Calculated properties

Formula  Symmetry  System  Method  Remark  Result
TiTe₂ (titanium ditelluride)  -  Sb_Ti in a sheet, doped with 14.3% antimony  DFT-LDA  -  density of states within about 0.4 eV of the Fermi level 0.407 states/eV per atom
CoPtSi2  Pmn21  Ga substituting for Pt, 1 in 8  r2SCAN meta-GGA  -  density of states within about 0.4 eV of the Fermi level 0.260 states/eV per atom
MoTe₂ (molybdenum ditelluride)  P2₁/m  -  PBE+D2  -  density of states within about 0.4 eV of the Fermi level 0.370 states/eV per atom
CrAl₅  P6₃22  Fe_Cr, 1 in every 6 substituted  DFT (PBE)  -  density of states within about 0.4 eV of the Fermi level 0.329 states/eV per atom
HfTiSiGe  P1  neutral V_Hf (next to 3 Ge and 4 Si), 32-atom host supercell  DFT (PBE)  -  density of states within about 0.4 eV of the Fermi level 0.453 states/eV per atom
LaPd2Ga3  P6/mmm  neutral Pd-on-Ga antisite, 36-atom cell  r2SCAN meta-GGA  -  density of states within about 0.4 eV of the Fermi level 0.435 states/eV per atom
Si₈GeC₅Sn₂  P3m1  -  DFT-LDA  -  density of states within about 0.4 eV of the Fermi level 0.252 states/eV per atom
Pt₂Ga₃  P-3m1  Cd_Ga (6-fold site), doped with 11.1% cadmium  r2SCAN meta-GGA  -  density of states within about 0.4 eV of the Fermi level 0.230 states/eV per atom
half-Heusler VCoSb  -  Mo_V, 1 in every 8 substituted  DFT (PBEsol)  -  density of states within about 0.4 eV of the Fermi level 1.046 states/eV per atom; spin polarisation near the Fermi level 79.72 %; net spin moment of the cell 8.995 μB; largest spin moment on one atom 1.305 μB
Hf5GaSn3  P63/mcm  Sc substituting for Hf (8-fold site), 1 in 20  DFT-LDA  -  density of states within about 0.4 eV of the Fermi level 0.581 states/eV per atom
TaNbMoWSe₈  Pmm2  -  rSCAN  -  density of states within about 0.4 eV of the Fermi level 0.356 states/eV per atom
LiAuAsCl  Pmmn  -  DFT (PBEsol)  -  density of states within about 0.4 eV of the Fermi level 0.204 states/eV per atom
CuNi₂O₄  Fd-3m  -  DFT (PBE)  doubtful  density of states within about 0.4 eV of the Fermi level 0.546 states/eV per atom; spin polarisation near the Fermi level 59.55 %
hcp titanium  -  -  DFT (PBE)  -  density of states within about 0.4 eV of the Fermi level 1.189 states/eV per atom
FeSb₃ (iron triantimonide)  Im-3  -  r2SCAN meta-GGA  -  density of states within about 0.4 eV of the Fermi level 0.446 states/eV per atom; spin polarisation near the Fermi level -78.77 %; largest spin moment on one atom 1.280 μB
TaVN₂  P-6  -  DFT (PBEsol)  -  density of states within about 0.4 eV of the Fermi level 0.234 states/eV per atom
MnB₂ (manganese diboride)  P6/mmm  Mo_Mn, 1 in every 8 substituted  DFT (PBE)  -  density of states within about 0.4 eV of the Fermi level 0.317 states/eV per atom; spin polarisation near the Fermi level -17.63 %; net spin moment of the cell 1.012 μB; largest spin moment on one atom 2.326 μB
NiCuAl2  P4/mmm  Pt substituting for Ni, 12.5% Pt  DFT (PBEsol)  -  density of states within about 0.4 eV of the Fermi level 0.241 states/eV per atom
NbTi3Si3Ge  Pm  neutral H interstitial, 32-atom cell  DFT (PBE)  -  density of states within about 0.4 eV of the Fermi level 0.539 states/eV per atom
NbWSSe₃  P3m1  neutral Nb_W, 24-atom host supercell  GFN1-xTB (tight binding)  doubtful: it relaxed to a cell whose proportions differ from the given one's by over 8%  density of states within about 0.4 eV of the Fermi level 0.708 states/eV per atom
SrHfZn₄Sb₄  P2/m  In_Zn (7-fold site), doped with 12.5% indium  DFT (PBE)  -  density of states within about 0.4 eV of the Fermi level 0.374 states/eV per atom
TiCoSi  P-62m  As substituting for Si (next to 6 Co and 3 Ti), 16.7% As  LAK  -  density of states within about 0.4 eV of the Fermi level 0.653 states/eV per atom
hexagonal close-packed ruthenium metal  -  neutral V_Ru, 36-atom host supercell  DFT (PBEsol)  -  density of states within about 0.4 eV of the Fermi level 0.849 states/eV per atom
ordered Zr₀.₅Ti₀.₅Si  Pmc2₁  Al_Si (next to 2 Si, 3 Ti and 4 Zr), 1 in every 16 substituted  r2SCAN meta-GGA  -  density of states within about 0.4 eV of the Fermi level 0.362 states/eV per atom